DFT results

crystal, system, method, remark, transition level above valence band of Al0.25Ga0.75N (+3/+2) [eV]
H-decorated V_N near the interface between Si₃N₄ and the polar Al₀.₂₅Ga₀.₇₅N surfaces, "1.2 Å into the amorphous Si3N4 from interface 1, the metal face, (0001), of Al0.25Ga0.75N against Si3N4", HISS, one site in one model; a metastable level in HSE06; the glass itself may hold the carrier; the passivant doesn't stay bonded at the defect; its depth differs with its charge; the same calculation in HSE06 missed its lab check, 0.83